First-principles data

Q: What does B3LYP-D4/C-PCM with no outer waters give for [Ru(NH3)2(H2O)4]³⁺(aq) (doublet state, octahedral geometry)?
A: The highest harmonic wavenumber is 3788 cm-1.

Task: estimate the B3LYP-D4/C-PCM with no outer waters result for aqueous [RuF(OH)3(H2O)2]⁻ (octahedral, doublet).
Answer: highest harmonic wavenumber 3806 cm-1

Q: What does B3LYP-D4/C-PCM with no outer waters give for [Ru(NH2OH)(H2O)5]³⁺(aq) (octahedral, doublet, ligand bound by 1 amine N, protonated at O on N; ligand, in any protonation state: hydroxylamine)?
A: The highest harmonic wavenumber is 3786 cm-1.

Q: What does B3LYP-D4/C-PCM with no outer waters give for [VO2(C6H5O2)(OH)]⁻ in aqueous solution (tetrahedral, singlet, ligand bound by 1 phenolic O, protonated at phenolic O; ligand, in any protonation state: catecholate)?
A: The highest harmonic wavenumber is 3778 cm-1.

Q: What does B3LYP-D4/C-PCM with no outer waters give for aqueous [Ga(C2H3O3)(H2O)4]²⁺ (octahedral, singlet, ligand bound by 1 alcohol OH and 1 carboxyl O, protonated at coordinated alcohol O; ligand, in any protonation state: glycolate)?
A: The highest harmonic wavenumber is 3788 cm-1.